First-principles data

At the r²SCAN level, ZrOsBe4 (F-43m) shows a magnetic moment of 0.0 μB per atom.

At the r²SCAN level, CuZn2GaS4 (I-4) shows a magnetic moment of 0.0 μB per atom.

At the r2SCAN+rVV10 level, Pr2ZnBi4 (P-4m2) (remark: 4f moments left out) shows a magnetic moment of 0.0 μB per atom.

At the r²SCAN level, Ni3PtGe4 (P21/m) shows a magnetic moment of 0.0 μB per atom.